Calculated properties

* wurtzite ZnO, Mg(Zn)–Li(Zn), charge 0, spin 1/2, about Cs symmetry, nucleus: O with 4 Zn at 1.95 to 1.99 Å, 3.05 Å from the atom with the most spin, mean of 2 alike: HSE06 PAW-sphere p spin population of the atom 0.041 electrons
* bare h-La2O3(0001) slab, reaction LaCl3(CO)* + CO(g) → LaCl3(CO)2* at a top La atom (originally bonded to 6 O), cell area 1.20 nm²: ωB97M-V//r²SCAN+rVV10 (remark: not checked against measurements; a state may be metastable; the last uptake includes an O atom's return to its site) reaction energy of the ligand's uptake 0.07 eV
* gaseous Mo(NtBu)Cl2, name: (tert-butylimido)dichloromolybdenum: binary-encounter-Bethe (BEB) theory on G0W0 levels//ωB97X-D3(BJ) (remark: not checked against measurements) maximum total ionisation cross section by electron impact 25.5 Å², electron kinetic energy at the ionisation cross-section peak (E_peak) 72 eV
* amorphous phase of In-Ga-Zn-O with 3:2:1 cation stoichiometry, nearest metal to an H on metal at an O vacancy holding two H (charge 0): HSE06 on r²SCAN geometries (remark: such values missed their lab check, which had only other elements; a learned potential made the glass) average magnitude of C_Q = e²qQ/h for ¹¹⁵In over 6 sites where the species is In 308 MHz, lowest absolute value of C_Q(¹¹⁵In) across 6 sites occupied by indium 107 MHz, ¹¹⁵In C_Q magnitude (max. of 6 In sites) 462 MHz, SD (1σ) of abs(C_Q) for ¹¹⁵In over 6 In sites 141 MHz